Simulation summary

r2SCAN predicts that tetragonal Th<sub>8</sub>In in I4/mmm, tetragonal has an interband ε<sub>2</sub> averaged over 800–2500 nm of 92. r2SCAN gives monoclinic LaNi<sub>3</sub>As<sub>2</sub> in C2/m, monoclinic an E<sub>form</sub> of -0.71 eV per atom.